DFT results

| Compound | System | Method | Remark | Result |
|---|---|---|---|---|
| Si(111) with a monolayer of F (one on each outermost Si atom) | etch step (*Si)3SiF + H2O(g) → (*Si)2SiF(OH) + *SiH (H2O breaking the Si-Si back bond), 1.15 nm² slab model | r2SCAN+rVV10 | this method missed its lab check on barriers | activation barrier relative to the adsorbed reactants 1.42 eV; transition-state energy minus the sum of the isolated reactant energies 1.13 eV; E_a (reverse) 1.49 eV; effective activation energy E_a,eff (greatest rise from any state to any later state) 1.42 eV |
| amorphous SiO₂ surface with an OH density of 4.1 nm⁻² | reaction O-H* + PH2(tBu) → O-PH(tBu)* + H2 (PH2(tBu) = (tert-butyl)phosphine), slab cell with a surface area of 1.45 nm² | HSE06-D3(BJ)//r2SCAN+rVV10 | r2SCAN+rVV10 missed its lab check on barriers; one patch of a glass that a learned potential made; the slab has a lower form | activation energy from the adsorbed state 2.92 eV; transition-state level, with the zero of energy at the separated reactants 1.94 eV |